With RPBE ΔSCF on r2SCAN+rVV10 geometries, we obtain for a C atom (in CO; bonded to O, and to 2 Pt of the surface) of the adsorbed product of the step CoCp(CO)2 → Co(C5H5)(CO)* + CO* on bare Pt(111) (coverage 0.94 per nm²) (remark: not checked against measurements; not fully relaxed in its magnetic state; the product may have lower forms) a core-level C 1s binding-energy shift (relative to C bonded to O and Co in gaseous CoCp(CO)2, after adding the adsorbate-free surface's work function) of -1.05 eV. With LAK with a full core hole on r2SCAN geometries, we obtain for the O atom (of those within 4 Å) whose 1s level changes most at an O vacancy (charge 0) in a-InGaZnO$_4$ cooled at a rate of 270 × 10¹² K/s (remark: such values missed their lab check; a learned potential made the glass; some sites may ionize in a larger cell; some sites aren't minima in HSE06; some sites include a lasting rearrangement of the glass) a shift of the onset of the O K-edge absorption (relative to the same atom without the defect, mean over 32 sites) of -0.34 eV, a shift of the onset of the O K-edge absorption (relative to the same atom without the defect, lowest of 32 sites) of -1.03 eV, a shift of the onset of the O K-edge absorption (relative to the same atom without the defect, highest of 32 sites) of 0.22 eV, a scatter (1σ) of the shift of the onset of the O K-edge absorption (over 32 sites) of 0.32 eV, a shift of the onset of the O K-edge absorption (relative to the same atom without the defect, mean over the 3 sites where it's bonded to 2 Ga and 1 Zn) of -0.19 eV and a shift of the onset of the O K-edge absorption (relative to the same atom without the defect, mean over the 3 sites where it's bonded to 2 In, 1 Ga and 1 Zn) of -0.53 eV. With DFT (r2SCAN), we obtain for an O atom (bonded to 2 In and 1 Ga at 1.87 to 2.13 Å) in a-In–Ga–Zn–O with cation ratio In:Ga:Zn = 5:1:3 (quenched sample no. 5, free of defects) (remark: such values missed their lab check; a learned potential made the glass) a quadrupole coupling C_Q of ¹⁷O of 4.71 MHz and a field-gradient asymmetry η of 0.36. Calculations on an O atom (bonded to 3 Ga at 1.85 to 1.92 Å) in amorphous ternary oxide containing indium and gallium in a mole ratio of 1 to 5 (quenched sample no. 8, free of defects) with DFT (r2SCAN) (remark: such values missed their lab check; a learned potential made the glass) yield a quadrupole coupling C_Q of ¹⁷O of 4.72 MHz and a field-gradient asymmetry η of 0.43. With PBEsol on HSE06 geometries, we obtain for Zr on Al's site in wurtzite AlN in P63mc (charge -1, spin 1, about C3v symmetry, nucleus: Al with 4 N at 1.89 to 1.92 Å, 4.58 Å from the atom with the most spin) a quadrupole coupling eQVzz/h of ²⁷Al of 2.94 MHz and a net spin on the atom (in its Voronoi cell) of 0.015 electrons. With r2SCAN+rVV10, we obtain for rock salt Al0.75Sc0.25N with P on 4.17% of the anion sites (fully relaxed Al$_{36}$Sc$_{12}$P$_2$N$_{46}$ supercell, one special quasi-random structure) (remark: not checked against measurements) a lattice constant a of 4.220 Å. With r2SCAN+rVV10, we obtain for a gain peak (mostly the scissor of NH2 bonded to Si) in the infrared difference spectrum (after less before, reacting groups only, field normal to the surface, 20 cm-1 line width) of the step N-H* + Hf(NMe2)4 → N-Hf(NMe2)3* + HNMe2 on β-Si$_3$N$_4$(10-10) (NH$_2$: 4.5 nm⁻², NH: 4.5 nm⁻²) (1.3 nm² per periodic cell) (remark: such values missed their lab check in r2SCAN+rVV10; the product may have lower forms) a harmonic wavenumber of 1560 cm-1. With r2SCAN+rVV10, we obtain for the reaction Si2H6 → SiH3* + SiH3* (dissociative adsorption) on bare monoclinic HfO$_2$(-111) (A$_{cell}$ = 1.31 nm²) (remark: charges from the smooth valence density) a total Bader charge of the atoms that came from the gas (with the products adsorbed) of 0.30 e. Calculations on Hf$_{0.5}$Zr$_{0.5}$O$_2$:Se in the polar Pca21 orthorhombic phase, 3.12% anion-site substitution (zero stress, single Hf$_{16}$Zr$_{16}$O$_{62}$Se$_2$ SQS, homogeneous polarization switching via the tetragonal phase) with DFT (r2SCAN) (remark: the same calculation in r2SCAN+rVV10 missed its lab check; the tetragonal structure is distorted; real films switch at far lower fields) yield an intrinsic coercive field from the path's steepest slope (forward) of 14.4 MV/cm and an intrinsic coercive field from the path's steepest slope (backward) of 12.2 MV/cm. With r2SCAN+rVV10, we obtain for wz-ZnS with a cation-site Mg concentration of 25% (fully relaxed Zn$_{36}$Mg$_{12}$S$_{48}$ supercell, one special quasi-random structure) a mean Bader charge of Zn of 0.97 e, a mean Bader charge of Mg of 1.67 e and a mean Bader charge of S of -1.15 e. Calculations on an O atom (bonded to 3 In and 2 Zn; 3.73 Å from the defect) at interstitial H (charge -1; as a hydroxyl; nearest metals Zn at 2.6 Å, In at 2.8 Å, Ga at 2.8 Å, In at 2.8 Å and Zn at 2.9 Å) in amorphous In-Ga-Zn oxide (In:Ga:Zn = 3:1:2) with DFT (r2SCAN) (remark: such values missed their lab check; a learned potential made the glass; it may ionize in a larger cell; metals trap two of the electrons, and in HSE06 such forms are almost never as stable as charge +1) yield a quadrupole coupling C_Q of ¹⁷O of 2.28 MHz and a field-gradient asymmetry η of 0.33. Calculations on diffusion of Mo within the plane of the Σ3 (111)/[1-10] symmetric tilt GB of FCC Ir with RPBE (remark: the same calculation in r2SCAN missed its lab check) yield a migration barrier of the pair of substitutional Mo and a vacancy on Ir sites (along [1-10]) of 2.52 eV and a migration barrier of the pair of substitutional Mo and a vacancy on Ir sites (along [11-2]) of 2.52 eV. With r2SCAN+rVV10, we obtain for the reaction As-Se + HF → As-F + H-Se of one molecule with one As-Se bond in As$_2$Se$_3$ (amorphous) (unreacted molecule beside one As–Se bond (2.41 Å, chosen for a low saddle-point energy), As under attack 3-fold coordinated by Se, leaving Se 2-fold by As at 89° to the bond) (remark: a learned potential made the glass) a distance from the attacked As to the leaving Se of 2.40 Å, a distance from the attacked As to the molecule's F of 3.09 Å, a distance from the molecule's F to the transferred H of 0.96 Å and a distance from the leaving Se to the transferred H of 3.28 Å. Calculations on the gas-phase dissociative ionization e⁻ + LaEt2(OH) → LaEt2 + OH⁺ + 2 e⁻ with CCSD(T)//ωB97X-D3(BJ) (remark: not checked against measurements) yield a thermochemical threshold energy at 0 K of 18.30 eV. With DFT (r2SCAN), we obtain for La on Zr's site next to Si on Hf's site in HfZrO4 in Pc (polar orthorhombic phase, Hf and Zr in alternate (001) planes, charge -1, atom: O with 1 Si at 1.65 Å, 1 Zr at 2.19 Å and 1 La at 2.40 Å, 1.7 Å from the defect) a Bader charge of O (ground state) of -1.51 e and a change in the Bader charge of O (from the perfect crystal) of -0.19 e. Calculations on beryllium replacing indium in indium aluminum arsenide InAl$_3$As$_4$ in P-43m, #215 (alloy with an ordered atomic arrangement) with DD-RSH-CAM + a hydrogenic model with r2SCAN's band mass (remark: this method missed its lab check) yield a transition level above valence band (0/-1) of 0.09 eV and a transition level below conduction band (0/-1) of 2.17 eV. With r2SCAN molecular dynamics, we obtain for the recoil ejection of SiI from the surface of (2×1)-reconstructed Si(100) surface with one H per dimer atom, of which 6.8 per nm² are then replaced with I (kick along the outward normal to the group SiI as a whole, which has 3 Si-Si bonds to the surface and whose Si lies 2.45 Å below the highest atom, 1.18 nm² cell at 0 K, one trajectory after a recoil of 27.43 eV, the departing fragment being the kicked atoms with any ligands that hung on them, less any that have broken away) a force pulling the departing fragment back (at 9.01 fs) of 3.14 eV/Å, a force pulling the departing fragment back (at 18.32 fs) of 4.27 eV/Å, a force pulling the departing fragment back (at 27.76 fs) of 2.69 eV/Å, a force pulling the departing fragment back (at 37.35 fs) of 1.76 eV/Å, a force pulling the departing fragment back (at 47.11 fs) of 1.53 eV/Å and a force pulling the departing fragment back (at 57.09 fs) of 1.49 eV/Å. With RPBE, we obtain for interstitial O next to a vacancy of Ca in CaSi in Cmcm (remark: not checked against measurements; only metastable, as the same atoms are lower as a pair) a formation energy relative to that of O's most stable site (extreme Ca-rich limit, where a native defect costs no energy) of 3.02 eV, a formation energy relative to that of O's most stable site (extreme Si-rich limit, where a native defect costs no energy) of 0.40 eV and a formation energy relative to that of O's most stable site (chemical potentials midway between their two extremes) of 1.52 eV. Calculations on AlSb (space group F-43m) doped with 5.4×10²⁰ cm⁻³ Te occupying 3.12% of the Sb sublattice (periodic impurity array (q = 0), undoped r2SCAN+rVV10 latt. params., w/o SOC) with DFT (r2SCAN) (remark: not checked against measurements) yield a number of free electrons per dopant of 1. Calculations on Rh(hfac)(CO)2 adsorbed on Rh(111) precovered with 10.2 Si per nm² (1.57 nm² cell, hfac: hexafluoroacetylacetonate) with RPBE//rev-vdW-DF2 (remark: the same calculation in rev-vdW-DF2 missed its lab check on clean surfaces; the surface itself rearranges; it binds differently on the clean surface) yield a change in adsorption energy from the clean surface (positive if weaker) of -0.67 eV. With optB88-vdW//rev-vdW-DF2, we obtain for Al(CH$_3$)$_2$BrCl* → Al(CH$_3$)BrCl* + CH$_3$* on aluminum-terminated D0₂₃-phase ZrAl$_3$(110) (remark: this method puts whole depositions too far uphill) a reaction energy (each species adsorbed separately) of -0.37 eV. Calculations on gaseous FeCpEt(CO)2⁻ (doublet, anion of: dicarbonyl(cyclopentadienyl)(ethyl)iron) with ωB97X-D3(BJ) yield a Hirshfeld spin population on the cyclopentadienyl ligand of 0.12, a Hirshfeld spin population on the ethyl ligand of -0.04, a lowest Hirshfeld spin population on one carbonyl ligand of -0.04 and a highest Hirshfeld spin population on one carbonyl ligand of 0.12. With binary-encounter-Bethe (BEB) theory on Hartree-Fock orbitals with an ωB97M-V threshold, we obtain for gaseous Ga(SiH3) (name: (silyl)gallium) (remark: this method missed its lab check) a peak total electron-impact ionization cross section of 8.66 Å². With RPBE on r2SCAN geometries, we obtain for silver replacing tantalum in titanium tantalum nitride TiTaN$_2$ in I4$_1$/amd, #141 (alloy with an ordered atomic arrangement) (remark: not checked against measurements) a solution energy (against bulk Ag and bulk Ta) of 4.11 eV.